Calculated properties

Task: estimate the r²SCAN+rVV10 result for CaMgBi<sub>2</sub> (I4/mmm).
Answer: electrons per atom (filled shells, Bi 6s) 1.9, band centre from the Fermi level (filled shells, Bi 6s) -10.87 eV, electrons per atom (filled shells, Bi 6p) 4.2 and band centre from the Fermi level (filled shells, Bi 6p) -2.40 eV

Task: estimate the r2SCAN result for ScZr5 (Amm2).
Answer: field gradient Vzz (Sc) 1.66 ×10²¹ V/m², field gradient's asymmetry (Sc) 0.90, quadrupole coupling size (Sc) 8.81 MHz and highest NQR line (Sc) 1.73 MHz

Task: estimate the r²SCAN+U result for bismuth cobaltite (Pnma).
Answer: elastic constant (C44) 54.5 GPa, elastic constant (C55) 68.9 GPa and elastic constant (C66) 98.5 GPa

Task: estimate the r²SCAN+U result for scottyite (BaCu<sub>2</sub>Si<sub>2</sub>O<sub>7</sub>).
Answer: net moment 0.00 μB/atom

Q: What does r2SCAN give for YSc<sub>2</sub>NpO<sub>8</sub> (Cmmm)?
A: The electron density of states mass is 27 m_e, the effective density of conduction states at 300 K is 3.6e+21 per cm³, the distance to the next conduction band is 0.73 eV, the hole mass is 1.3 m_e, the hole density of states mass is 5.4 m_e and the effective density of valence states at 300 K is 3.1e+20 per cm³.

Q: What does r2SCAN give for MnSn<sub>2</sub>S<sub>4</sub> (Imma)?
A: The plasma frequency is 2.56 eV, the rms Fermi velocity is 3.94 ×10⁵ m/s, the resistivity times mean free path is 32.4 ×10⁻¹⁶ Ω m², the lowest plasma frequency is 1.98 eV, the highest plasma frequency is 3.29 eV and the resistivity times mean free path along best axis is 21.2 ×10⁻¹⁶ Ω m².

Task: estimate the r²SCAN+U shifted to the HSE06 gap result for LiNd<sub>2</sub>FeO<sub>6</sub> (R-3).
Answer: refractive index at 589 nm (across c) 2.73 and refractive index at 589 nm (along c) 2.72

Task: estimate the r2SCAN result for Ce3Ni2B2N3 (I4/mmm).
Answer: plasma frequency 2.99 eV, rms Fermi velocity 2.86 ×10⁵ m/s, resistivity times mean free path 17.5 ×10⁻¹⁶ Ω m², lowest plasma frequency 2.11 eV, highest plasma frequency 3.34 eV and resistivity times mean free path along best axis 14.4 ×10⁻¹⁶ Ω m²

Q: What does r2SCAN give for La<sub>2</sub>CoPt<sub>3</sub>Si<sub>4</sub> (P-4m2)?
A: The resistivity times mean free path along worst axis is 45.8 ×10⁻¹⁶ Ω m².

Task: estimate the r²SCAN+rVV10 shifted to the HSE06 gap result for C13H22O3 (P21).
Answer: onset of direct absorption at 1 per μm 6.40 eV, calculated onset above band gap 0.04 eV, onset of direct absorption at 10 per μm 7.39 eV, direct absorption at 589 nm 0.00 per μm and efficiency of an ideal solar cell 0.5 μm thick by direct absorption 0.0 %

Task: estimate the r2SCAN result for Y<sub>2</sub>Ni<sub>3</sub>AuGa<sub>4</sub> (P-4m2).
Answer: calculated band gap with spin-orbit coupling 0.00 eV

Task: estimate the r²SCAN+rVV10 result for KNaZrS<sub>3</sub> (C2/c).
Answer: field gradient Vzz (K) 0.97 ×10²¹ V/m², field gradient's asymmetry (K) 0.82, quadrupole coupling size (K) 1.41 MHz, highest NQR line (K) 0.779 MHz, field gradient Vzz (Na) -0.44 ×10²¹ V/m² and field gradient's asymmetry (Na) 0.64

Q: What does r2SCAN give for Ba1 Ni1 Pd1 Sn2 (I4̄m2)?
A: The mean Bader charge (Ba) is 1.30 e, the mean Bader charge (Ni) is -0.38 e, the mean Bader charge (Pd) is -0.78 e and the mean Bader charge (Sn) is -0.07 e.

Q: What does r2SCAN give for MnNiIrAl (F-43m)?
A: The bulk modulus is 200 GPa.

Q: What does r2SCAN give for Ti3Ga2 (P4/mbm)?
A: The nearest neighbours (Ga–Ga) is 2.47 Å and the nearest neighbours (Ti–Ga) is 2.59 Å.

Task: estimate the HSE06 result for LiBrO<sub>4</sub>·3H<sub>2</sub>O (P6<sub>3</sub>mc).
Answer: calculated least direct gap 5.62 eV and calculated band gap with spin-orbit coupling 5.60 eV